Simulation summary

Q: What does transition-state theory on rev-vdW-DF2//r2SCAN+rVV10 give for tris(methylcyclopentadienyl)yttrium adsorbed on a full inhibitor layer of aniline (bound by aniline → C6H6N* + ½ H2; 2.7 per nm²) on bare W(110) (1.48 nm² cell, gas at 10 Pa) (remark: not checked against measurements; with estimated vibrations)?
A: The log10(equilibrium coverage) of the molecularly adsorbed species at 250 °C, as a fraction of sites and with reactions neglected is -6.7.

Q: What does transition-state theory on r2SCAN+rVV10 give for HfCl4 adsorbed on a full inhibitor layer of phenylphosphonic acid (bound by PhPO3H2 → PC6H6O3* + ½ H2; 4.7 per nm²) on bare Cu(111) (1.48 nm² cell, gas at 10 Pa) (remark: not checked against measurements; with estimated vibrations)?
A: The log10(equilibrium coverage) of the molecularly adsorbed species at 250 °C, as a fraction of sites and with reactions neglected is -9.2.

Q: What does transition-state theory on HSE06-D3(BJ)//r2SCAN+rVV10 give for tetrakis(dimethylamido)hafnium adsorbed on a full inhibitor layer of (dimethylamino)dimethyl(octyl)silane (bound by SiMe2(nOct)(NMe2) + H* → SiC10H23* + C2H7N; 2.8 per nm²) on amorphous SiO2 with 4.1 OH per nm² (1.45 nm² cell, gas at 10 Pa) (remark: not checked against measurements; one patch of a glass that a learned potential made; the slab has a lower form; with estimated vibrations)?
A: The log10(equilibrium coverage) of the molecularly adsorbed species at 250 °C, as a fraction of sites and with reactions neglected is -6.5.

Q: What does transition-state theory on rev-vdW-DF2//r2SCAN+rVV10 give for tetrakis(dimethylamido)hafnium adsorbed on a full inhibitor layer of aniline (bound by aniline → C6H6N* + ½ H2; 3.9 per nm²) on molybdenum (110) surface with an ordered (2×1) oxygen adlayer in three-fold hollows at half-monolayer coverage (1.82 nm² cell, gas at 10 Pa) (remark: not checked against measurements; with estimated vibrations)?
A: The log10(equilibrium coverage) of the molecularly adsorbed species at 250 °C, as a fraction of sites and with reactions neglected is -9.7.

Task: estimate the transition-state theory on rev-vdW-DF2//r2SCAN+rVV10 result for MoO2Cl2 adsorbed on a full inhibitor layer of (dimethylamino)trimethylsilane (bound by SiMe3(NMe2) + H* → SiC3H9* + C2H7N; 3.3 per nm²), less one molecule per cell, on Si0.5Ge0.5(100), with OH on each dimer's Si and H on its Ge, on alternate sides of the row (1.22 nm² cell, gas at 10 Pa) (remark: not checked against measurements; one random arrangement of the alloy; with estimated vibrations).
Answer: log10(equilibrium coverage) of the molecularly adsorbed species at 400 °C, as a fraction of sites and with reactions neglected -8.9

Q: What does transition-state theory on optB88-vdW//r2SCAN+rVV10 give for dicarbonyl(cyclopentadienyl)(ethyl)ruthenium adsorbed on a full inhibitor layer of butanethiol (bound by BuSH → C4H9S* + ½ H2; 5.6 per nm²) on bare TiN(100) (1.78 nm² cell, gas at 10 Pa) (remark: not checked against measurements; its electronic state is in doubt; the reference layer relaxed to a lower form; with estimated vibrations)?
A: The log10(equilibrium coverage) of the molecularly adsorbed species at 250 °C, as a fraction of sites and with reactions neglected is -10.0.

Task: estimate the transition-state theory on rev-vdW-DF2//r2SCAN+rVV10 result for bis(acetylacetonato)dioxomolybdenum adsorbed on a full inhibitor layer of bis(dimethylamino)dimethylsilane (bound by SiMe2(NMe2)2 + H* → SiC4H12N* + C2H7N; 1.8 per nm²), less one molecule per cell, on amorphous Al<sub>2</sub>O<sub>3</sub> with 7.2 OH/nm² (1.11 nm² cell, gas at 10 Pa) (remark: not checked against measurements; crowded by its periodic images; one patch of a glass that a learned potential made; the slab has a lower form; with estimated vibrations).
Answer: log10(equilibrium coverage) of the molecularly adsorbed species at 250 °C, as a fraction of sites and with reactions neglected -1.6

Q: What does transition-state theory on rev-vdW-DF2//r2SCAN+rVV10 give for HfCl4 adsorbed on a full inhibitor layer of benzoic acid (bound by PhCOOH + OH* → C7H5O2* + H2O; 5.0 per nm²) on amorphous HfO2 with 6.7 OH per nm² (1.19 nm² cell, gas at 10 Pa) (remark: not checked against measurements; one patch of a glass that a learned potential made; with estimated vibrations)?
A: The log10(equilibrium coverage) of the molecularly adsorbed species at 250 °C, as a fraction of sites and with reactions neglected is -9.8.

Task: estimate the transition-state theory on optB88-vdW//r2SCAN+rVV10 result for H2 adsorbed on hydroxylated monoclinic ZrO2(-111), with 4.5 bridging OH per nm², carrying the product of O-H* + Mo(NtBu)2(NMe2)2 → O-Mo(NtBu)2(NMe2)* + HNMe2 (1.33 nm² cell, gas at 10 Pa) (remark: not checked against measurements).
Answer: log10(equilibrium coverage) of the molecularly adsorbed species at 250 °C, as a fraction of sites and with reactions neglected -7.5

Task: estimate the transition-state theory on r2SCAN+rVV10 result for dicarbonyl(cyclopentadienyl)cobalt adsorbed on a full inhibitor layer of aniline (bound by aniline → C6H6N* + ½ H2; 2.0 per nm²) on clean Co(0001) (1.47 nm² cell, gas at 10 Pa) (remark: not checked against measurements; the inhibitors move aside, over an unknown barrier; with estimated vibrations).
Answer: log10(equilibrium coverage) of the molecularly adsorbed species at 250 °C, as a fraction of sites and with reactions neglected -6.4

Q: What does transition-state theory on rev-vdW-DF2//r2SCAN+rVV10 give for MoO2Cl2 adsorbed on a full inhibitor layer of acetic acid (bound by AcOH → C2H3O2* + ½ H2; 5.2 per nm²) on bare TaN(100) (cubic, distorted) (1.54 nm² cell, gas at 10 Pa) (remark: not checked against measurements; the adsorbed precursor is ionized, so this holds only at about one per cell; the ideal slab's distortion is peculiar to this cell; with estimated vibrations)?
A: The log10(equilibrium coverage) of the molecularly adsorbed species at 400 °C, as a fraction of sites and with reactions neglected is -7.1.

Q: What does transition-state theory on optB88-vdW//r2SCAN+rVV10 give for tricarbonyl(trimethylenemethane)ruthenium adsorbed on a full inhibitor layer of butyl(dimethylamino)dimethylsilane (bound by SiMe2(nBu)(NMe2) → SiC8H20N* + ½ H2; 1.9 per nm²) on clean Ru(0001) (1.57 nm² cell, gas at 10 Pa) (remark: not checked against measurements; it binds more strongly between the inhibitors; with estimated vibrations)?
A: The log10(equilibrium coverage) of the molecularly adsorbed species at 250 °C, as a fraction of sites and with reactions neglected is -8.3.

Task: estimate the transition-state theory on r2SCAN+rVV10 result for MoO2Cl2 adsorbed on a full inhibitor layer of (dimethylamino)trimethylsilane (bound by SiMe3(NMe2) + H* → SiC3H9* + C2H7N; 2.8 per nm²), less one molecule per cell, on ZnO(0001) (wurtzite, hydroxylated, bridging OH 5.6/nm²) (1.44 nm² cell, gas at 10 Pa) (remark: not checked against measurements; the polar slab has an unscreened field; with estimated vibrations).
Answer: log10(equilibrium coverage) of the molecularly adsorbed species at 400 °C, as a fraction of sites and with reactions neglected 0.0

Q: What does transition-state theory on ωB97M-V//r2SCAN+rVV10 give for MoO2Cl2 adsorbed on GaN(0001) with 0.75 ML OH + 0.25 ML H<sub>2</sub>O on the surface Ga atoms (1.05 nm² cell, gas at 10 Pa) (remark: not checked against measurements; includes a rearrangement of the surface; the polar slab has an unscreened field; the slab has a lower form)?
A: The log10(equilibrium coverage) of the molecularly adsorbed species at 250 °C, as a fraction of sites and with reactions neglected is -1.9.

Q: What does transition-state theory on r2SCAN+rVV10 give for H2 adsorbed on amorphous WO3 with 4.1 OH per nm² (a model of tungsten's native oxide), carrying the product of O-H* + Mo(MeCp)(CO)2(NO) → O-Mo(CO)2(NO)* + MeCpH (1.46 nm² cell, gas at 10 Pa) (remark: not checked against measurements; includes a rearrangement of the surface; one patch of a glass that a learned potential made; the precursor's own reaction is doubtful)?
A: The log10(equilibrium coverage) of the molecularly adsorbed species at 250 °C, as a fraction of sites and with reactions neglected is -8.0.

Q: What does transition-state theory on HSE06-D3(BJ)//r2SCAN+rVV10 give for Si3H8 adsorbed on Si(100) (2×1) reconstructed surface with every dimer atom capped by one Cl (1.18 nm² cell, gas at 10 Pa) (remark: not checked against measurements)?
A: The log10(equilibrium coverage) of the molecularly adsorbed species at 250 °C, as a fraction of sites and with reactions neglected is -8.8.